DFT results

1. CeMo2CSi2 (P4/mmm): r2SCAN average DOS within approximately ±0.4 eV of the Fermi level 1.183 states/eV per atom
2. ZrCu6Ga6 (C2/m), neutral Cu-on-Ga antisite (site 3 of 3), 26-atom cell: r2SCAN+SOC average DOS within approximately ±0.4 eV of the Fermi level 0.277 states/eV per atom
3. tetragonal CoFe4Ni11 (P4/mmm): optB88-vdW average DOS within approximately ±0.4 eV of the Fermi level 0.893 states/eV per atom, degree of spin polarisation around EF -56.85 %, maximum site-projected spin moment 2.799 Bohr magnetons
4. tetragonal As2BaNbNi (I-4m2), bismuth substitutional on arsenic (Bi(As)), 1/10 substitution: HISS average DOS within approximately ±0.4 eV of the Fermi level 0.479 states/eV per atom